Computed values

| crystal | space group | method | result |
|---|---|---|---|
| Y6Ru5Pt | Immm, orthorhombic | r2SCAN | stiffness coefficient c44 43.5 GPa; stiffness coefficient c55 68.4 GPa; stiffness coefficient c66 43.1 GPa |
| SrAuZn3 | I4mm, tetragonal | r2SCAN | stiffness coefficient c11 81.5 GPa; stiffness coefficient c12 46.6 GPa; stiffness coefficient c13 61.4 GPa; stiffness coefficient c33 80.7 GPa; stiffness coefficient c44 26.2 GPa; stiffness coefficient c66 14.3 GPa |
| LiTaO3 | P-1, triclinic | r2SCAN | stiffness coefficient c11 212 GPa; stiffness coefficient c12 5.5 GPa; stiffness coefficient c13 89.3 GPa; stiffness coefficient c22 122 GPa; stiffness coefficient c23 28.3 GPa; stiffness coefficient c33 225 GPa |
| C6H12CaN4O9S2 | P-1, triclinic | r²SCAN+rVV10 | stiffness coefficient c44 8.5 GPa; stiffness coefficient c55 5.5 GPa; stiffness coefficient c66 23.8 GPa; stiffness coefficient c14 -2.0 GPa; stiffness coefficient c15 -2.8 GPa; stiffness coefficient c16 0.7 GPa |
| C8H7CuIN3 | P-1, triclinic | r²SCAN+rVV10 | stiffness coefficient c44 6.9 GPa; stiffness coefficient c55 6.2 GPa; stiffness coefficient c66 11.0 GPa; stiffness coefficient c14 -0.7 GPa; stiffness coefficient c15 -1.4 GPa; stiffness coefficient c16 -6.0 GPa |
| Ti2TaPt | Ama2, orthorhombic | r2SCAN | stiffness coefficient c44 124 GPa; stiffness coefficient c55 78.8 GPa; stiffness coefficient c66 80.4 GPa |
| BaYCu2O5 | P4/mmm, tetragonal | r2SCAN | stiffness coefficient c11 279 GPa; stiffness coefficient c12 175 GPa; stiffness coefficient c13 63.3 GPa; stiffness coefficient c33 214 GPa; stiffness coefficient c44 53.1 GPa; stiffness coefficient c66 129 GPa |
| AgFeP2O7 | P2_1/c, monoclinic | r²SCAN+U | stiffness coefficient c44 65.0 GPa; stiffness coefficient c55 35.4 GPa; stiffness coefficient c66 45.9 GPa; stiffness coefficient c15 -5.6 GPa; stiffness coefficient c25 -14.0 GPa; stiffness coefficient c35 0.2 GPa |
| CrTiSe4 | P2/m | r²SCAN+rVV10 | stiffness coefficient c46 -0.4 GPa |
| beta-PtI2 | P2_1/c, monoclinic | r²SCAN+rVV10 | stiffness coefficient c46 4.6 GPa |
| La8NiRh5 | I-4, tetragonal | r2SCAN | stiffness coefficient c16 -0.1 GPa |
| ScRhO3 | P21/c | r2SCAN | stiffness coefficient c46 4.8 GPa |
| Ni3TeSe | P2_1/m, monoclinic | r2SCAN | stiffness coefficient c11 135 GPa; stiffness coefficient c12 51.9 GPa; stiffness coefficient c13 61.2 GPa; stiffness coefficient c22 147 GPa; stiffness coefficient c23 58.1 GPa; stiffness coefficient c33 143 GPa |
| VMn4Ga | C2/m | r2SCAN | stiffness coefficient c44 103 GPa; stiffness coefficient c55 75.1 GPa; stiffness coefficient c66 99.7 GPa; stiffness coefficient c15 -31.3 GPa; stiffness coefficient c25 6.9 GPa; stiffness coefficient c35 25.3 GPa |
| CH3CoNa3O7P2 | P2_1/m, monoclinic | r²SCAN+rVV10 | stiffness coefficient c46 0.1 GPa |
| C7H11NO7 | P2_1, monoclinic | r²SCAN+rVV10 | stiffness coefficient c46 1.4 GPa |
| SrAg2ZrF8 | Pmmm | r2SCAN | stiffness coefficient c44 15.7 GPa; stiffness coefficient c55 28.2 GPa; stiffness coefficient c66 14.3 GPa |
| Ti3TeCl7 | P3m1, trigonal | r²SCAN+U+rVV10 | stiffness coefficient c11 54.3 GPa; stiffness coefficient c12 11.0 GPa; stiffness coefficient c13 3.7 GPa; stiffness coefficient c33 18.3 GPa; stiffness coefficient c44 3.2 GPa; stiffness coefficient c14 -0.6 GPa |
| Hf2SeS3 | P-3m1, trigonal | r²SCAN+rVV10 | stiffness coefficient c11 145 GPa; stiffness coefficient c12 27.5 GPa; stiffness coefficient c13 8.1 GPa; stiffness coefficient c33 36.0 GPa; stiffness coefficient c44 10.1 GPa; stiffness coefficient c14 3.0 GPa |
| CaBe2Ge2-type LaNi2As2 | - | r2SCAN | stiffness coefficient c11 196 GPa; stiffness coefficient c12 84.1 GPa; stiffness coefficient c13 88.9 GPa; stiffness coefficient c33 200 GPa; stiffness coefficient c44 67.8 GPa; stiffness coefficient c66 47.9 GPa |
| SrHf4(PO4)6 | R-3 | r2SCAN | stiffness coefficient c11 108 GPa; stiffness coefficient c12 11.0 GPa; stiffness coefficient c13 58.1 GPa; stiffness coefficient c33 150 GPa; stiffness coefficient c44 68.9 GPa; stiffness coefficient c14 -14.8 GPa |
| Ag3VO4 | C2/c | r2SCAN | stiffness coefficient c46 7.5 GPa |
| TiWCr4 | F-43m | r2SCAN | stiffness coefficient c11 343 GPa; stiffness coefficient c12 213 GPa; stiffness coefficient c44 96.4 GPa |
| Dy3FeGaS7 | P6_3, hexagonal | r2SCAN | stiffness coefficient c11 111 GPa; stiffness coefficient c12 44.1 GPa; stiffness coefficient c13 46.6 GPa; stiffness coefficient c33 111 GPa; stiffness coefficient c44 37.6 GPa |